Calculated properties

An ordered alloy with Sc substituting for 1 of 16 Mo atoms in Mo (Im$\bar{3}$m) (Mo$_{15}$Sc (Pm-3m), neutral cell, [100] uniaxial tension with lateral and shear stresses relaxed) was studied in PBEsol, where its σ$_{true}$ at 13.2% tensile strain equals 28.0 GPa, its σ$_{true}$ at 15% tensile strain equals 27.5 GPa and its σ$_{true}$ at 17.5% tensile strain equals 25.6 GPa.

ZrO$_2$ (P4$_2$/nmc) (tetragonal structure, uniaxial tension along [110], other stresses relaxed) was studied in PBEsol, where its σ$_{true}$ at 1% tensile strain equals 4.19 GPa and its σ$_{true}$ at 2.5% tensile strain equals 10.3 GPa.